formula & symmetry & case & method & remark & total magnetic moment per atom [μB/atom] \\
\hline
VCo₂Pd & No. 166 & - & DFT-PBE & - & 0.22 \\
Ta₂Co₃Sb₄ & No. 194 & - & DFT-PBE & - & 0.52 \\
NiCO3 & R-3c & +2% uniaxial strain along [11-20], other dimensions held & DFT-PBEsol & - & 0.00 \\
TiCrN₂ & No. 187 & under 4 GPa pressure & DFT (LDA) & - & 0.15 \\
FeNiP₂S₆ & No. 5 & - & vdW-DF-cx & - & 0.20 \\
LaMnSbO & No. 129 & constrained to the LaZnSbO lattice & DFT-r2SCAN & - & 1.11 \\
manganese aluminum boride MAB phase & - & [100] axis strained uniaxially by +2.4% & PW91 & - & 0.11 \\
SbVSe₄ & - & 2D slab, constrained to the SbNbSe₄ lattice & DFT-PBE & doubtful & 0.14 \\
AuVOSe & No. 25 & - & DFT-r2SCAN & - & 0.34 \\
BaTi₃O₆ & No. 123 & - & DFT-PBEsol & - & 0.17 \\
NaMgNdHg & No. 216 & [001] axis strained uniaxially by +2% & DFT-r2SCAN & not the ground state & 1.13 \\
Pd₄Ni₃ & No. 166 & (0001) in-plane biaxial strain of +3%, no out-of-plane cell relaxation & DFT-PBEsol & - & 0.51 \\
neodymium orthoferrite & No. 221 & under 20 GPa pressure & LAK & not the ground state & 1.38 \\
NiPd & No. 221 & under 1.5 GPa pressure & DFT-PBEsol & - & 0.45 \\
Ba₂TiTaO₆ & No. 123 & - & DFT-PBE & - & 0.02 \\
KNaFeF₄ & No. 107 & [001] axis strained uniaxially by +2% & DFT-r2SCAN & - & 0.00 \\